Task: estimate the LAK result for tetragonal Al₂PN (No. 115).
Answer: mixing energy relative to AlP and AlN in the F4̄3m structure 329.4 meV/atom